Computed values

[HSE06-D3(BJ)//r2SCAN+rVV10] amorphous Si₃N₄ with surface densities of 4.3 NH₂ and 4.3 NH per nm², reaction N-H* + MoCl5 → N-MoCl4* + HCl at a full inhibitor layer of octylphosphonic acid (bound by OctPO3H2 + NH2* → PC8H18O3* + NH3; 4.3 per nm²), less one molecule per cell,, 1.16 nm² cell (remark: not checked against measurements; a higher saddle may lie on the way; from a constrained structure, not a true saddle; its edge-sharing tetrahedra may be unusually reactive; one patch of a glass that a learned potential made; the reference layer relaxed to a lower form; the slab has a lower form): apparent activation energy relative to the separated reactants = 2.80 eV, activation energy from the adsorbed state = 3.46 eV, transition-state destabilization by the inhibitor (positive if raised), inhibited minus uninhibited surface at their respective best sites = 4.06 eV
[DFT (PBEsol)] Q³ α-cristobalite SiO₂(101) surface (4.9 SiOH nm⁻²), band of the O-H stretch of weakly hydrogen-bonded OH bonded to Si (2 modes per cell) at the reacting site before the step O-H* + HfCp(NMe2)3 → O-Hf(C5H5)(NMe2)2* + HNMe2, 1.6 nm² cell (remark: not checked against measurements; rough, from few k-points): infrared intensity per cell, sum of the two in-plane polarizations = 1100 km/mol
[r2SCAN+rVV10] 2H-WSe2 (space group P63/mmc), Sn on W's site (remark: the spin is unsure): no. of unpaired e⁻ (charge +1) = 1, no. of unpaired e⁻ (charge -1) = 1, no. of unpaired e⁻ (charge -2) = 0.0, Sn site-projected magnetic moment inside the PAW augmentation sphere, defect charge +1 = 0.01 Bohr magnetons, Sn site-projected magnetic moment inside the PAW augmentation sphere, defect charge -1 = 0.01 Bohr magnetons
[RPBE//rev-vdW-DF2] SiI₂CH₂CHCH₂ adsorbed on Ni-terminated δ-Ni₂Si(100) (axes b < a < c) (remark: the same calculation in rev-vdW-DF2 missed its lab check): formation energy referenced to gas-phase CH₄, SiH₄, HI and H₂ = 0.24 eV
[RPBE//r2SCAN+rVV10] clean TiN(100) surface, reaction SiMe2(nBu)(NMe2) → SiMe2(nBu)* + NMe2* (SiMe2(nBu)(NMe2) = butyl(dimethylamino)dimethylsilane), 1.16 nm² cell (remark: r2SCAN+rVV10 missed its lab check on barriers; crowded by its periodic images): activation energy from the adsorbed state = 1.62 eV, apparent activation energy relative to the separated reactants = 2.55 eV
[r2SCAN meta-GGA] Ta (space group Im-3m), in compression along [111], other stresses relaxed (remark: past the first instability in r2SCAN): minimum Christoffel stiffness over all directions and polarizations (10% strain in compression) = 32.3 GPa, minimum Christoffel stiffness over all directions and polarizations (12% strain in compression) = 28.5 GPa, minimum Christoffel stiffness over all directions and polarizations (20% strain in compression) = -29.9 GPa, minimum Christoffel stiffness over all directions and polarizations (30% strain in compression) = -277.5 GPa
[r2SCAN on r2SCAN+rVV10 geometries] clean RuAl(110) surface, C atom (bonded to H and 2 C, and to Ru of the surface; one of 4 alike) of intact adsorbed CpH, coverage 1.00 per nm²: Q_Bader of C (ground state) = -0.08 e, Bader charge on core-ionised C, counting the hole's positive charge = -1.14 e, screening electrons gained by the adsorbate with the core hole (Bader count, which overstates charge transfer) = 0.81, max–min spread in initial-state C 1s chemical shifts among like atoms = 0.30 eV
[LAK on r2SCAN+rVV10 geometries] 2H-WSe₂ (P63/mmc) substitutionally doped with arsenic to 5.0×10²⁰ cm⁻³ (1.56% of the selenium sites), bulk layered crystal, periodic array of neutral dopants, at the undoped r2SCAN+rVV10 lattice, no spin-orbit coupling (remark: the same calculation in HSE06 missed its lab check; the sampled k-points may miss some valleys): optical effective mass of the undoped host with the same number of holes in a jellium background = 0.838 m_e, unscreened intraband plasma energy ħω_p of the undoped host cell charged with an equal number of holes in jellium = 0.910 eV
[r2SCAN+rVV10] Ru(0001) (clean surface), reaction Ru(tmm)(CO)3 → Ru(tmm)(CO)2* + CO* (Ru(tmm)(CO)3 = tricarbonyl(trimethylenemethane)ruthenium) at a full inhibitor layer of benzaldehyde (bound by benzaldehyde → C7H5O* + ½ H2; 2.5 per nm²), less one molecule per cell,, 1.57 nm² cell (remark: the inhibitors move aside, over an unknown barrier): atoms-in-molecules (AIM) charge of the reacting C atom at the transition state = 0.53 e
[detailed balance with unit sticking on rev-vdW-DF2] C2H6 adsorbed on Si-terminated NiSi2(111) (remark: this method missed its lab check on binding energies): log10 of the desorption rate constant in s⁻¹ at 200 °C = 12.1, log10 of the desorption rate constant in s⁻¹ at 300 °C = 12.3, log10 of the desorption rate constant in s⁻¹ at 400 °C = 12.4
[DD-RSH-CAM] rhombohedral LAO, Sb(La) center (remark: a further charge may be stable): highest thermodynamically stable charge state = 2 e, lowest stable net charge = 0.00 e
[r2SCAN meta-GGA] silicon, (Sn(Si)–v(Si)) defect complex, net spin 2 μB at charge 0 and 1 μB at charge -1 (remark: it has rearranged away from the named sites; the spin is unsure; such energies were too low in their lab check): vertical transition energy for radiative electron capture, initial charge state 0 = 0.26 eV, vertical electron photoionization energy of the defect in charge state -1 = 0.32 eV, vertical emission energy for radiative hole capture at charge state -1 = 0.45 eV, vertical photoionization energy for hole emission from charge state 0 = 0.51 eV
[LDA + Landauer transport] (112̄3) twin grain boundary in WC-structured TaN (remark: the same calculation in r2SCAN missed its lab check on pure metals' clean boundaries; sensitive to the cell, as the crystal has few channels; its magnetic state is unsure): AR = 26.9 fΩ m², R̄ = 50.6 %, Landauer conductance per unit cross-sectional area = 0.01880 ×10¹⁵ S/m²
[r2SCAN meta-GGA] aluminum nitride, (Hᵢ–Hᵢ) defect complex, charge 0, C3v symmetry, local vibrational mode: the highest of 3, mainly a stretch of H-H: 1D anharmonic fundamental frequency along this mode = 4040 cm⁻¹, first-overtone band position including anharmonicity = 7834 cm⁻¹, anharmonic fundamental wavenumber with deuterium substituted for both hydrogen atoms = 2909 cm⁻¹, hydrogen-to-deuterium ratio of anharmonic vibrational wavenumbers = 1.389, relative frequency shift due to anharmonicity Δν_anh/ν_harm = -5.8 %
[r2SCAN ΔSCF on r2SCAN+rVV10 geometries] a-HfO₂ with F coverage of 6.7 nm⁻², Si atom (bonded to N and 3 C) of intact adsorbed SiMe3(NMe2), coverage 0.84 per nm² (remark: not checked against measurements; one small patch, and a learned potential made the glass; the surface is metastable, as it has a lower form): E_B(Si 2p3/2) − E_B(Si 2p3/2, Si bonded to N and 3 C in SiMe3(NMe2) gas) = 0.71 eV, initial-state part of the Si 2p3/2 shift (relative to Si bonded to N and 3 C in gaseous SiMe3(NMe2)) = 1.71 eV, final-state (screening) part of the Si 2p3/2 shift (relative to Si bonded to N and 3 C in gaseous SiMe3(NMe2)) = -1.00 eV
[ωB97M-V/SMD//B3LYP-D4 with no outer waters and a literature proton hydration energy] aqueous equilibrium [NiCl3(H2O)3]⁻ ⇌ [NiCl3(OH)(H2O)]²⁻ + H2O + H⁺ (remark: this method missed its lab check; the method's mean absolute error on like measurements is 4.1 log units; a species may have a lower form): acid ionization constant (pK_a) at 25 °C = 15.0, standard-state reaction Gibbs free energy (25 °C) = 85.6 kJ/mol